Calculated properties

We ran PBE0 on monoclinic CsRb<sub>2</sub>F<sub>6</sub> (C2/m) and found that its magnetic moment per atom is 0.1 Bohr magnetons per atom. When Sr2Eu2Bi2O (I4/mmm) is calculated with DFT-r2SCAN, the E<sub>form</sub> is -1.7 eV per atom. When tetragonal Ce<sub>2</sub>RhPt<sub>4</sub>Si<sub>3</sub> (P4/nmm) is calculated with DFT-r2SCAN, the E<sub>form</sub> is -1.2 eV per atom. When CsYCdTe3 (Cmcm) is calculated with DFT-HSE06, the calculated direct gap E<sub>g</sub>^dir is 2.31 eV. We ran DFT-PBE on Heusler Ru<sub>2</sub>ZrSn and found that its bulk modulus B is 193 GPa. When cubic LiYTe<sub>2</sub> (Fd-3m) is calculated with DFT-HSE06, the calculated direct gap E<sub>g</sub>^dir is 1.63 eV. We ran DFT-r2SCAN on NaCuFe2S4 (P-1) and found that its cell volume per atom is 20 Å³ per atom. When monoclinic niobium oxydichloride (P2/c) is calculated with DFT-r2SCAN, the E<sub>form</sub> is -2.1 eV per atom. When NbOCl2 (C2) is measured, the formation enthalpy is -185.1 kcal/mol, or -2.007 eV/atom (298 K). When NdTiO2N (Pnma) is calculated with DFT-PBE (remark: 4f moments left out), the magnetic moment per atom is 0.0 Bohr magnetons per atom. We ran an optimally tuned hybrid (PBE-based, with a spin-orbit correction) on rhombohedral LiNbN<sub>2</sub> (R-3m) and found that its offset of the lowest direct gap above the band gap, calculated with the optimally tuned hybrid is 0.44 eV. We ran DFT-r2SCAN on orthorhombic GdReO<sub>4</sub>I<sub>2</sub> (C222<sub>1</sub>) and found that its density is 5.61 g/cm³, its formation energy with respect to competing phases is 21 meV per atom and its cohesive energy per atom is 5.15 eV per atom. When scheelite-type silver pertechnetate (I4<sub>1</sub>/a) is calculated with DFT-HSE06, the calculated band-gap energy is 2.7 eV. When hexagonal LaCuP (P6<sub>3</sub>/mmc) is calculated with DFT (LDA), the magnetic moment per atom is 0.0 Bohr magnetons per atom. We ran DFT-r2SCAN on CsMoP2S7 (C2) and found that its maximum magnetic moment on an individual atom is 1.92 Bohr magnetons, its μ<sub>0M</sub> is 0.00 T and its ferromagnetic stabilization energy relative to the lowest competing magnetic order is -29 meV per magnetic atom. We ran r2SCAN+U on tetragonal LiMnF<sub>4</sub> (P4<sub>2</sub>/mmc) and found that its cell volume per atom is 24 Å³ per atom. We ran DFT-PBE on orthorhombic Co<sub>5</sub>Pt<sub>13</sub>Sn<sub>2</sub> (Cmmm) and found that its magnetic moment per atom is 0.3 Bohr magnetons per atom.